- SiSbSe3 [R-3]: r²SCAN+D3(BJ)-ATM+SOC hole mass (harmonic mean over directions) 0.564 m_e
- SrCu2SiS4 [I-42m]: GGA-PBEsol (remark: doubtful) hole mass (harmonic mean over directions) 0.693 m_e
- Bi2Sb2S3Te3 [Pm], sheet, 1 layer: r²SCAN+D3(BJ) hole mass (harmonic mean over directions) 0.429 m_e
- HfZr2S3Se3 [R3]: rVV10 hole mass (harmonic mean over directions) 0.320 m_e, shear modulus (Hill average) 23.31 GPa, Young's modulus (Hill average) 57.86 GPa, elastic constant C11 119.6 GPa, elastic constant C12 26.03 GPa
- Zn2WMoN4 [P-6m2]: TM (remark: doubtful: the gap is so narrow that the bands may be inverted) hole mass (harmonic mean over directions) 0.745 m_e
- KRb5Br6 [Cm]: r²SCAN (remark: doubtful) hole mass (harmonic mean over directions) 1.629 m_e
- CoRh3Te4Br4 [R3m]: HLE17 hole mass (harmonic mean over directions) 1.680 m_e
- SnAu2F8 [P-1]: rVV10 (remark: doubtful) hole mass (harmonic mean over directions) 5.683 m_e
- BaAg2SiSe2Te2 [Fmm2]: SCAN hole mass (harmonic mean over directions) 0.409 m_e
- Rb2TeBr3ClI2 [Cm]: HSE hole mass (harmonic mean over directions) 1.209 m_e, energy of mixing from Rb2TeBr4I2 and Rb2TeCl4I2 in the I4/m structure 1.265 meV/atom
- Al2SeSTe [Cc]: WC (remark: doubtful) hole mass (harmonic mean over directions) 1.600 m_e
- NaBa4Ta3O12 [Im-3m]: GGA-PBEsol (remark: doubtful) hole mass (harmonic mean over directions) 3.296 m_e
- Sn11Si [C2]: r²SCAN hole mass (harmonic mean over directions) 0.128 m_e, median energy of the optical transitions 1.804 eV
- MgIn2SeSTe2 [P1]: mBEEF (remark: doubtful) hole mass (harmonic mean over directions) 0.368 m_e
- BaCaAl4Se4Te4 [C222]: r²SCAN hole mass (harmonic mean over directions) 0.635 m_e
- MgZnSiO4 [P2/m]: r²SCAN (remark: doubtful) hole mass (harmonic mean over directions) 2.749 m_e
- In4Ga2SbP5 [C2]: HSE hole mass (harmonic mean over directions) 0.175 m_e
- GaSF [P3m1], sheet, 1-layer: rVV10 hole mass (harmonic mean over directions) 0.380 m_e
- MgHgZnTe3 [Cm]: r²SCAN hole mass (harmonic mean over directions) 0.250 m_e
- LaAlWO6 [P312]: GGA-PBEsol (remark: doubtful) hole mass (harmonic mean over directions) 1.662 m_e
- Cs4Na2Li2Te3Se [Fmm2]: GGA-PBEsol hole mass (harmonic mean over directions) 0.813 m_e, shear modulus (Hill average) 8.52 GPa, Young's modulus (Hill average) 21.95 GPa, highest zone-centre vibration of the computed cell 260.4 cm⁻¹, energy of mixing from Cs2NaLiTe2 and Cs2NaLiSe2 in the P-4m2 structure 7.127 meV/atom, Poisson's ratio (Hill average) 0.289
- TlSO2F [P21/m]: EV93 hole mass (harmonic mean over directions) 2.016 m_e
- Tl3Sb2AsTe6 [C2/m]: HSE hole mass (harmonic mean over directions) 0.224 m_e, energy of mixing from TlAsTe2 and TlSbTe2 in the R-3m structure 4.395 meV/atom
- Ag6AsPO6 [R3]: WC hole mass (harmonic mean over directions) 0.926 m_e, energy of mixing from Ag3AsO3 and Ag3PO3 in the R3c structure 7.980 meV/atom
- InGeO3 [P-31m]: r²SCAN-L hole mass (harmonic mean over directions) 0.906 m_e
- YLuH2O2S2 [Pm]: HSE hole mass (harmonic mean over directions) 0.926 m_e, energy of mixing from YHOS and LuHOS in the P21/m structure 0.888 meV/atom
- CsKSiF2Br2Cl2 [F222]: MVS (remark: doubtful) hole mass (harmonic mean over directions) 1.687 m_e
- HfTeSe4 [C2/m], sheet, 3L: r²SCAN hole mass (harmonic mean over directions) 0.196 m_e
- Rb3Ag3As2 [R-3m]: OFR2 (remark: doubtful) hole mass (harmonic mean over directions) 0.754 m_e
- Sn3O4 [P21/c], sheet, 2 layers: r²SCAN+rVV10 hole mass (harmonic mean over directions) 0.762 m_e
- InGeTe3 [P-31m], sheet, 4L: HSE06+D3(BJ) (remark: doubtful) hole mass (harmonic mean over directions) 0.255 m_e
- Zn2Cd2SSe2Te [Amm2]: vdW-DF-C09 hole mass (harmonic mean over directions) 0.190 m_e